{"compound": "Sn3PtSe8", "space_group": "C2/m", "system": "sheet, 1 layer", "method": "rev-vdW-DF2", "formation energy [eV/atom]": -0.3}
{"compound": "rhombohedral Zr2W2C3", "space_group": "R3m", "system": "P_C defect (site 2 of 3), 1 of 12 replaced", "method": "GGA-PBEsol", "density of states within about 0.4 eV of the Fermi level [states/eV per atom]": 0.410}
{"compound": "Sn3Bi2", "space_group": "P-3m1", "system": "(0001) surface, 7.0 Å film", "method": "GGA-PBE", "remark": "doubtful: the k-mesh, or the interpolation on it, may be too coarse", "density of states within about 0.2 eV of the Fermi level [states/eV per atom]": 0.528}
{"compound": "Li2CuMoWO8", "space_group": "P1", "system": "neutral Cu-on-Li antisite (site 2 of 2), 26-atom cell, from the pure elements", "method": "r²SCAN", "formation energy [eV]": 3.3}
{"compound": "tetragonal Pb5S4Se", "space_group": "I4/mmm", "method": "DFT-LDA", "bulk modulus [GPa]": 63}
{"compound": "(110) zincblende SiGe surface", "system": "9.8-Å-thick slab passivated with hydrogen", "method": "PBE0@PBE", "electron affinity [eV]": 2.9}
{"compound": "rhombohedral In5Al2P7", "space_group": "R3m", "system": "neutral Cu_i defect, vs. pure elements, 42 atoms/cell", "method": "GGA-PBEsol", "formation energy [eV]": 1.6}
{"compound": "monoclinic In2Si2O7 (indium pyrosilicate)", "space_group": "C2/m", "system": "(110) facet, 15.7 Å thick film", "method": "GGA-PBE", "surface energy [J/m2]": 0.8}